Simulation summary

Heusler LiPd2Ge; r2SCAN; ω_p: 7.23 eV; Fermi velocity v_F (rms): 8.17 ×10⁵ m/s; bulk resistivity × electron mean free path: 7.87 ×10⁻¹⁶ Ω m²
PtAu5 in Cmmm; r2SCAN; ω_p: 7.43 eV; Fermi velocity v_F (rms): 10.3 ×10⁵ m/s; bulk resistivity × electron mean free path: 9.81 ×10⁻¹⁶ Ω m²; plasma frequency along the direction where it is lowest: 7.28 eV; largest principal plasma frequency: 7.71 eV; ρλ along the most favorable axis: 8.23 ×10⁻¹⁶ Ω m²